Calculated properties

With r²SCAN+rVV10, we obtain for PaAsSe in P4/nmm a cohesive energy of 5.53 eV/atom.
With PBEsol, we obtain for knock-on displacement of indium in InP a pair's relaxation volume of -6.17 Å³.
Calculations on PtTeSe in C2/m with r²SCAN+rVV10 yield a volume of 22.8 Å³ per atom.
Calculations on tetragonal copper(I) iodide with r²SCAN+D4 yield a density of 5.96 g/cm³. Measurements on CuI (marshite, F-43m) find a density of 5.63 g/cm³.
With PBEsol, we obtain for Pd2Pt3Ga in P63/mcm a theoretical band gap of 0.00 eV.
Calculations on cotunnite (PbCl2) in Pnma with HSE06 yield a theoretical least direct gap of 4.97 eV. Experiment gives it a band gap of 4.86 eV (orthorhombic, 5 K, from n=1 and n=2 excitons, assumed hydrogenic, exciton series).
With r²SCAN+rVV10, we obtain for CoO2H in R-3m a magnetic moment of 0.00 μB per atom.
Calculations on V Σ3(112) with B and C with our DFT code (PBE) yield a boundary energy of -0.849 J/m², a segregation energy of -0.682 eV per solute and an embrittling potency of 0.214 eV per solute.
Calculations on the (001) surface of CsThRe4P4 in P4/mmm with PBE yield a surface energy of 0.26 J/m².
Calculations on AcAlO3 in Pm-3m (compare: mixture) with LDA against the same mixture yield an energy in LDA above the mixture of its competing phases of -158 meV per atom.
With r²SCAN+rVV10, we obtain for lead hydroxide (Pb(OH)2) in P21/m a density of 6.87 g/cm³ and a cohesive energy of 3.80 eV/atom. As measured, Pb(OH)2 (phase not stated) has a density of 5.69 g/cm³.
With r²SCAN+rVV10, we obtain for the (210) facet of LiTl2CoCl6 in Fm-3m a semilocal ionisation energy of 6.85 eV and a semilocal electron affinity of 5.52 eV.
Calculations on 1T-HfTe2 in P-3m1 with r²SCAN+rVV10 yield a formation energy of -0.98 eV per atom.
Calculations on Ba3Si4H2 in R-3m with r²SCAN+rVV10 yield a formation energy of -0.48 eV per atom.
With our DFT code (r²SCAN), we obtain for the Ti–InP(110) junction with 1 ML of MgS inserted at the interface an electron barrier of 0.285 eV.
With G₀W₀@r²SCAN, we obtain for TlSbO2 in C2/c a theoretical band gap by G0W0 of 2.38 eV.
Calculations on Li4MgTe3 in Ibca with HSE06 yield a theoretical band gap of 3.33 eV.
Calculations on the (310) facet of filled skutterudite PrFe4P12 (spin-restricted) with r2SCAN yield a surface energy of 1.65 J/m².
With r²SCAN+rVV10, we obtain for the (110) surface of half-Heusler LiMgP in F-43m a surface energy of 0.95 J/m².
Calculations on Bi2MgGeO6 in R3 with r2SCAN yield a volume of 12.1 Å³ per atom.
With r²SCAN+rVV10, we obtain for gallium germanium telluride (GaGeTe) in R-3m a density of 5.39 g/cm³ and a cohesive energy of 3.48 eV/atom. When GaGeTe (R-3m) is measured, the density is 5.46 g/cm³ (rhombohedral, calculated from lattice parameters, X-ray).
With VASP (PBEsol with hybrid band edges), we obtain for GaP doped to 10^17.2 cm⁻³ with beryllium and grown at 900 °C with the anion chemical potential a fraction 0.2 of the way from the anion-poor to the anion-rich limit a log10 of the holes per cm³ of 17.17, an acceptor level of 0.0392 eV, a log10 of the compensating charge per cm³ of 12.29 and a supersaturation of -0.980 eV.
Calculations on Ti3CuC2 in P63/mmc with r2SCAN (remark: the magnetic order is undecided) yield a magnetic moment of 0.10 μB per atom.
Calculations on the (103) facet of ThNi2Si2 in I4/mmm with RPBE (remark: on (103), nearest to Si and Th) yield a barrier to splitting gaseous N2 in RPBE of 0.51 eV.
Calculations on Na2UP2 in P-3m1 (face: (0 0 1)) with r2SCAN yield a share of the equilibrium shape on {0001} of 49 %.
With r2SCAN, we obtain for Ac2PtAs in P4/mmm a formation energy of -1.40 eV per atom.
With r²SCAN+rVV10, we obtain for the (100) surface of rock-salt BaO in Fm-3m a surface energy of 0.52 J/m².
Calculations on Cd(pyrazine)2NbOF5 at −2% strain with r²SCAN-D4 geometry with van der Waals radii yield a free diameter at the neck of 4.09 Å.
With HSE (33% exact exchange) defect energies in mass action, we obtain for GaSb grown in a hydrogen ambient (10^−1 bar, 700 °C, anion share 0.8) with Zn at a doping level of 10^20.1 cm⁻³ and given a post-growth anneal at 400 °C (remark: in holes, at the solubility limit) a log10 of the doping limit per cm³ of 20.53.
With r2SCAN, we obtain for SrLa3ZnGa5 in Amm2 a largest atomic moment of 0.09 μB, a magnetisation of 0.02 T and a size of the spin polarisation at Fermi level of 9 %.
Calculations on SnSe doped to 10^18.1 cm⁻³ with sodium and grown at 300 °C with the anion chemical potential a fraction 1 of the way from the anion-poor to the anion-rich limit with VASP (PBEsol with hybrid band edges) yield a log10 of the holes per cm³ of 18.22 and a supersaturation of -0.295 eV.
Calculations on H/SH-functionalized Si(111) (H:SH = 2:1, ε = −1.5%) with PBEsol yield a grafting energy of -0.143 eV per site.